## Magnéli phase tetravanadium heptoxide
r²SCAN+U results
calculated Kane energy of the transition across the least direct gap: 0.00 eV
calculated height of the onset of absorption above the band gap: 0.21 eV
birefringence at 589 nm: 0.507
refractive index at 589 nm: 2.07

## orthorhombic barium metaniobate (C2221)
Boltzmann equation in r²SCAN results
share of the lattice thermal conductivity that is tunnelling between modes at 300 K by the Boltzmann equation in r2SCAN: 34.49 %
ratio of the best direction's lattice thermal conductivity to the worst's at 300 K by the Boltzmann equation in r2SCAN: 1.27
lattice thermal conductivity in r2SCAN at 300 K in the worst direction: 1.77 W/(m K)
mean width of the phonons, as a share of their frequency, at 300 K by the Boltzmann equation in r2SCAN: 3.77 %
mean lattice thermal conductivity at 300 K by the Boltzmann equation in r2SCAN: 1.95 W/(m K)

## SrGa2As2 (P2/m)
r²SCAN, without spin-orbit coupling, over all directions results
mean electron mass: 0.16 electron masses

## hexagonal antiperovskite Ba3BiN
rev-vdW-DF2 results
density: 6.31 g/cm³
energy above competing phases: -143 meV/atom

## Ge5Se6 (C2/m)
r²SCAN+rVV10 results
calculated band gap: 0.0 eV

## FeNb3S6 (P6322), (0001) face
r2SCAN meta-GGA results
work function: 4.4 eV

## Na2Au3Sn5 (Cmc21)
r2SCAN meta-GGA results
shear modulus: 19 GPa
Young's modulus: 53 GPa

## Ba2MnTe3 (Pnma)
Boltzmann equation in r²SCAN results
share of the lattice thermal conductivity that is tunnelling between modes at 300 K by the Boltzmann equation in r2SCAN: 11.32 %
mean width of the phonons, as a share of their frequency, in r2SCAN at 300 K: 1.5 %

## wurtz-stannite Cu2CdSiSe4
HSE06+D3 results
net moment: 0.0 μB per atom

## Zr6Mn7 (C2/m)
r²SCAN+rVV10 results
remark: the magnetic order is undecided
largest atomic moment: 3.29 μB
magnetisation: 0.15 T
size of the spin polarisation at Fermi level: 1 %

## AgZnGaTe3 (C2221)
HSE06 hybrid DFT results
calculated least direct gap: 1.39 eV

## chalcopyrite lithium gallium ditelluride
r2SCAN meta-GGA results
calculated band gap: 2.1 eV
lab value: band gap = 2.31 eV (chalcopyrite)

## Sm3NiSi2 (Pnma)
DFT (PBEsol) results
remark: 4f levels left out
calculated band gap: 0.0 eV

## BaMg2S3 (Cmcm)
G0W0@r²SCAN (with r²SCAN's spin-orbit coupling added) results
calculated least direct gap by G0W0 with spin-orbit coupling: 4.24 eV
calculated excess of the least direct gap over the band gap by G0W0 with spin-orbit coupling: 0.25 eV

## La2Ir5B4 (Fmmm)
r2SCAN meta-GGA results
volume: 14 Å³ per atom

## Ti5CN4 (R-3m)
phonons alone in r²SCAN, at 300 K results
mean free path of electrons at 300 K in r2SCAN, with any correction for spin-orbit coupling: 4.3 nm
phonon-limited resistivity at 300 K: 19.20 μΩ cm